Computed values

| compound | space group | functional | remark | effective mass of electrons [m_0] |
|---|---|---|---|---|
| Au2Ga2Se3Te | C2 | SOGGA | doubtful: the gap is so narrow that the bands may be inverted | 0.04 |
| Sr2BN2I | R-3m | revTPSS | - | 0.38 |
| AgLaSrSeTe$_2$ | Cmcm | BLYP | - | 0.78 |
| CdAt$_3$ | C2 | TM | - | 0.25 |
| ScAlWO6 | P-31c | r2SCAN+D3(BJ) | doubtful | 1.13 |
| KSrBi | F-43m | r2SCAN meta-GGA | - | 0.17 |
| SnZrTiSe$_6$ | R3 | HSE06 hybrid DFT | - | 0.56 |
| SnInAgTe$_4$ | I$\bar{4}$ | DFT-LDA | doubtful | 0.05 |
| Na2CaO2 | P-3m1 | HLE16 | - | 0.54 |
| PtSn$_2$S$_6$ | P$\bar{3}$1m | OFR2 | - | 0.71 |
| BaOCl | C2/m | PBEsol+D3 | doubtful | 1.23 |
| ZnAl4Sb4S | R3m | TASK | - | 0.26 |
| Si3GeS6Se2 | P1 | r2SCAN+D3(BJ) | - | 0.97 |
| CaTa2O6 | C2/m | r2SCAN meta-GGA | - | 1.22 |
| Ga$_2$Cu$_2$STe$_3$ | C2 | r2SCAN meta-GGA | - | 0.10 |
| Zn$_2$PCl$_2$ | C2/m | MS0 | doubtful: the cell isn't fully relaxed | 0.41 |